1. orthorhombic Al4 Ni1 Sr1 (space group Cmcm), (010)-oriented surface: r²SCAN (remark: on (010), next to Al and Sr) r2SCAN energy of NH₃ fragments coadsorbed on neighboring sites -1.41 eV
2. monoclinic Ga3 Ni1 Zr2 (space group Cm), (311̄)-oriented surface: r²SCAN (remark: on the ZrNi side of (31−1), next to Ni and Zr) r2SCAN energy of NH₃ fragments coadsorbed on neighboring sites -1.73 eV